| crystal | case | theory | equilibrium length of the newly formed Ge-H bond in the optimized product structure [Å] |
|---|---|---|---|
| Ge(110) with one F on each top Ge atom | etch step H(g) → H (on the site's own Ge), with the surface's Ge-Ge parted (the first reaction of H• near the Ge-Ge back bond of (*Ge)(*GeF)GeF2; once the site has reacted with 1 F2), cell area 1.36 nm² | r²SCAN+rVV10 | 1.52 |